Calculated properties

Compound, Symmetry, Functional, Remark, net spin moment [μ_B/atom]
CsTl4Al5HfGe4O20, "P-4, #81", HSE, -, 0.0
Li2In4Se4S, "P-3m1, #164", r²SCAN+rVV10, -, 0.0
K2NaAlGeS5, P1, r²SCAN, -, 0.0
SrZn2Sb2, P4/nmm, r²SCAN+rVV10, -, 0.0
ZnBe2Te3, "Cmc2_1, #36", r²SCAN+rVV10, -, 0.0
RaSrCu4O8, "Cmmm, #65", HSE, -, 0.0
CuPd3O4, "Cmmm, #65", r²SCAN+rVV10, -, 0.0
BiInN2, Pnma, r²SCAN+rVV10, -, 0.0
CdZnO2, "I-42d, #122", r²SCAN+rVV10, -, 0.0
pyrite-type SiO2, Pa-3, r²SCAN0, -, 0.0
ZnAlNOF6, "P3, #143", r²SCAN+D3, -, 0.0
NF3, "Pa-3, #205", r²SCAN+rVV10, -, 0.0
Tl2Pb4Mg3Ge4S16, I-42d, HSE, -, 0.0
RbBiO2, C2/c, r²SCAN, -, 0.0
Zn4SnP4, "P-4m2, #115", r²SCAN, -, 0.0
LuSe2, P4/nmm, vdW-DF-cx, -, 0.0
BaThTe3, "Pnma, #62", r²SCANh, -, 0.0
K2NaLaTc2O10, "P-4m2, #115", r²SCANh, -, 0.0
CuZnO2, C2, r²SCAN+U, -, 0.0
SmErO3, "Pnma, #62", r²SCAN+rVV10, 4f moments left out, 0.0
calcium-ferrite-type CaGa2O4, Pnma, r²SCAN, -, 0.0
TlPb6Bi3, "R-3m, #166", r²SCAN+rVV10, -, 0.0
SnTaS2, "R-3m, #166", r²SCAN, -, 0.0
Cs3KHf2O6, "P-1, #2", r²SCAN, -, 0.0